Computed values

CoNiB in #43 / PET-OMat-S (machine-learned potential) (remark: without LO-TO splitting) / top zone-centre optical mode 685 1/cm
CoCuO3 in R-3, (11-20) surface, 7.2 Å film / HSE06 hybrid DFT (remark: doubtful) / E_vac − E_CBM 6.02 eV
Mg9In2Sn in #123, neutral missing Mg atom (site 4 of 4), 24-atom host supercell / HSE06 hybrid DFT / mean density of states in a window of roughly ±0.4 eV centred on EF 0.359 states/eV per atom
TiTa5Al2C4 in #164, Sc substitutional on Ta (site 2 of 3), substitution level 1/20 / r2SCAN meta-GGA / a 3.102 Å / lattice constant c 18.94 Å / average of the 3 shortest interatomic distances from the doping site 2.224 Å / volumetric strain based on volume per atom 0.701 %
K2MnH6 in Fm-3m / HSE06 hybrid DFT / a 8.198 Å / theoretical density 1.678 g/cm³ / mean nearest-neighbour (NN) spacing 1.928 Å / shortest interatomic distance 1.642 Å
ScZrTe in P4/nmm, (101) surface, 10.9 Å film / r2SCAN meta-GGA / electron work function 3.16 eV
TiMoN in #129 / MACE-MPA-0 (machine-learned potential) / elastic tensor component C44 74.79 GPa / Poisson's ratio (Hill) 0.328 / longitudinal wave velocity of the polycrystalline aggregate 6.779 km/s / aggregate shear-wave velocity VS 3.426 km/s / Debye characteristic temperature from elastic data 504.5 K
Rb2ZrCl4Br2(0 1 0) slab in #12, slab thickness = 14.5 Å / r2SCAN meta-GGA / ionization potential 7.28 eV
orthorhombic antimony trisulfide / rev-vdW-DF2 / electron effective mass m* 0.43 m₀
Hf2Ni9As in #123 / SOGGA / mean density of states in a window of roughly ±0.4 eV centred on EF 0.442 states/eV per atom
Ca2Au3Zn6 in #157, neutral missing Au atom, 33-atom host supercell / DFT (PBEsol) / mean density of states in a window of roughly ±0.4 eV centred on EF 0.421 states/eV per atom
Hf3TiNb2CoSb2 in Amm2 / OFR2 / formation enthalpy -0.38 eV atom⁻¹
La2BiSbTe2 in #115, Mn substitutional on Bi, substitution level 1/4 / r2SCAN meta-GGA (remark: doubtful: the moment doesn't fit the electron count, so bands are partly filled on this k-mesh) / total spin moment per cell 5.557 Bohr magnetons / maximum atom-resolved spin moment 4.619 Bohr magnetons
ordered Rb0.5K2.5As(11-20) slab in #156, slab thickness = 5.8 Å / HSEsol / ionization potential 2.07 eV
VW3N4 in #25, neutral missing N atom (next to 2 V and 4 W), 32-atom host supercell / DFT (PBEsol) / mean density of states in a window of roughly ±0.4 eV centred on EF 0.425 states/eV per atom
Heusler ZrAu2In, neutral missing In atom, relative to the pure elements, supercell of 32 atoms / r2SCAN meta-GGA / energy of formation 0.72 eV
ScGaAl, (001) film, about 8 Å thick (on the ordered crystal's own axes), with Cd for the outermost Ga / r2SCAN meta-GGA / calculated VBM–CBM gap 0.00 eV
SiAsS in #2, two-dimensional crystal, 1L nanosheet / HSE06+D3 / electron effective mass m* 0.31 m₀
Co2PdAl3(1 1 0) slab in #123, slab thickness = 5.9 Å / GAM / electron work function 4.65 eV
LaCo2AsN(1 0 0) slab in #63, slab thickness = 5.6 Å / WC / magnetization M 0.09 Bohr magnetons per atom
CoNi2Pd4Sb in #123 / r2SCAN meta-GGA / mean density of states in a window of roughly ±0.4 eV centred on EF 0.714 states/eV per atom / DOS spin polarization near EF -55.64 % / maximum atom-resolved spin moment 2.265 Bohr magnetons
TaCrGaC in #164, Si substitutional on C (next to 6 Cr), substitution level 1/8 / PET-OMat-S (machine-learned potential) / substitution energy E_sub 1.80 eV
Ge8SSe2Te5 in #1, neutral missing Se atom (site 2 of 2), 48-atom host supercell / DFT (PBEsol) / average outward breathing displacement of the defect's nearest neighbours -0.311 Å / max. displacement of host atoms 1.052 Å
Cd3AlGa2Bi3Te3 in #8 / SevenNet-l3i5 (machine-learned potential) / V/N 35.0 Å^3/atom
VSn in I4/mmm / r2SCAN meta-GGA / mean density of states in a window of roughly ±0.2 eV centred on EF 0.730 states/eV per atom / mean Fermi speed 3.143 10⁵ m/s
Sr3NbTi2O9 in Cmmm / PBEsol+DMFT / largest screened d-shell local moment in the paramagnetic phase 0.273 Bohr magnetons / max. d-shell μ_inst 1.461 Bohr magnetons
TiVZn4(1 1 0) slab in #123, slab thickness = 7.7 Å / DFT (PBEsol) / mean density of states in a window of roughly ±0.2 eV centred on EF 0.710 states/eV per atom / DOS spin polarization near EF -8.19 % / maximum atom-resolved spin moment 0.771 Bohr magnetons
MgMoPt6 in #123, neutral antisite Mg on the Pt sublattice (next to 4 Mo and 8 Pt), 32-atom host supercell / r2SCAN meta-GGA / average outward breathing displacement of the defect's nearest neighbours -0.007 Å / max. displacement of host atoms 0.070 Å
kotulskite (PdTe) in P63/mmc / HSE06 hybrid DFT / mean density of states in a window of roughly ±0.4 eV centred on EF 0.408 states/eV per atom
LaFeSi3(1 0 0) slab in #107, slab thickness = 6.2 Å / HISS / calculated VBM–CBM gap 0.00 eV
TaNi6Zn in #187, neutral antisite Zn on the Ni sublattice (site 1 of 2), 24-atom host supercell / r²SCAN+rVV10 (remark: doubtful: the average over energy may be far from the value at the Fermi level itself, and can even change the other way) / mean density of states in a window of roughly ±0.4 eV centred on EF 0.564 states/eV per atom
V4WRu in Cmmm, (100) surface, 6.3 Å film / HSE06 hybrid DFT / mean density of states in a window of roughly ±0.2 eV centred on EF 0.808 states/eV per atom